{"formula": "potassium tetrahydridozincate (K2ZnH4)", "sg": "Pnma, orthorhombic", "case": "electrons", "xc": "HSE06+SOC", "S (600 K, doping 1e+18 cm⁻³) [μV/K]": -661, "S (600 K, doping 1e+19 cm⁻³) [μV/K]": -463, "S (600 K, doping 1e+20 cm⁻³) [μV/K]": -267, "S (600 K, doping 1e+21 cm⁻³) [μV/K]": -93}
{"formula": "Cs3VO(CO3)(O2)2", "sg": "Cm", "case": "electrons", "xc": "r²SCAN+SOC", "remark": "The electrons are so heavy that they may hop rather than move in bands, which the calculation assumes", "S (600 K, doping 1e+18 cm⁻³) [μV/K]": -746, "S (600 K, doping 1e+19 cm⁻³) [μV/K]": -548, "S (600 K, doping 1e+20 cm⁻³) [μV/K]": -349, "S (600 K, doping 1e+21 cm⁻³) [μV/K]": -146}
{"formula": "LiSiBO4", "sg": "I-4", "case": "electrons", "xc": "HSE06+SOC", "S (600 K, doping 1e+18 cm⁻³) [μV/K]": -511, "S (600 K, doping 1e+19 cm⁻³) [μV/K]": -315, "S (600 K, doping 1e+20 cm⁻³) [μV/K]": -137}
{"formula": "chalcopyrite-type CuPN2", "case": "electrons", "xc": "HSE06+SOC", "S (600 K, doping 1e+18 cm⁻³) [μV/K]": -463, "S (600 K, doping 1e+19 cm⁻³) [μV/K]": -268, "S (600 K, doping 1e+20 cm⁻³) [μV/K]": -102}